Calculated properties

r2SCAN+rVV10 with HSE06 band edges predicts that a Cu$_3$PSe$_4$(010) (Pmn2$_1$)/SnS(100) (Pnma) heterostructure (remark: this method missed its lab check) has a conduction band offset E$_c$(Cu$_3$PSe$_4$) − E$_c$(SnS) of -0.42 eV.
r2SCAN+rVV10 predicts that La$_6$As$_2$N [P2$_1$/c] has a Fermi-level density of states of 0.61 per eV per atom and a Sommerfeld parameter γ from the bare DOS at E$_F$ of 12.87 mJ/(mol K²).
DFT (r2SCAN) predicts that Zr$_4$CuGa [P4/mcc] has an elastic tensor component C$_{66}$ of 6.9 GPa.
r2SCAN+rVV10 with HSE06 band edges gives R-3m Ba2NF(10-14) on I41/amd In2S3(001) (remark: this method missed its lab check) a valence band offset E$_v$(Ba$_2$NF) − E$_v$(In$_2$S$_3$) of 0.38 eV and a conduction band offset E$_c$(Ba$_2$NF) − E$_c$(In$_2$S$_3$) of 0.29 eV.
DFT (r2SCAN) gives Ni20Zn3B6 [Fm-3m] a position of the lowest plasmon resonance of 16.92 eV.
DFT (r2SCAN) gives Zr$_6$MnFe [Amm2] an average on-site plus induced spin moment μ$_s$ per Mn of 2.45 μ_B and an average on-site plus induced spin moment μ$_s$ per Fe of 0.93 μ_B.
r2SCAN+SOC predicts that La2CoIr4As3 [P-4m2] has an orbital contribution to the La magnetic moment with spins oriented along the c axis of -0.009 μ_B and an orbital moment of La for a-axis magnetisation of -0.004 μ_B.
DFT (r2SCAN) gives Fe2AlSi [P4/mmm] a magnetic Curie temperature of 18 K, a magnetic transition temperature from mean-field theory (MFT) of 20 K, a Curie-Weiss temperature θ$_{CW}$ of 20 K and a spin-wave bandwidth of 95 meV.
r2SCAN+rVV10 with HSE06 band edges predicts that the Nb$_{V}$ defect in vanadyl phosphate [P4/n] (in the growth regime where the defect forms most readily) has a formation energy for E$_F$ in the middle of the band gap of 0.62 eV.
DFT (r2SCAN) predicts that BaPtCuSb$_2$ [P4/nmm] has a main component V$_{zz}$ of the EFG tensor at Pt of -10.1 ×10²¹ V/m² and an asymmetry parameter of the electric field gradient at Pt of 0.00.
DFT (r2SCAN) predicts that VNi2Pt2 [C2/c] has a main component V$_{zz}$ of the EFG tensor at Pt of -8.41 ×10²¹ V/m² and an asymmetry parameter of the electric field gradient at Pt of 0.29.
r2SCAN+U with HSE06's shift gives melt-quenched amorphous Si$_{0.78}$La$_{0.22}$O$_{0.81}$N$_{0.72}$ (remark: a learned potential made the glass) a calculated Tauc gap of 4.731 eV and a RI at 633 nm of 1.885.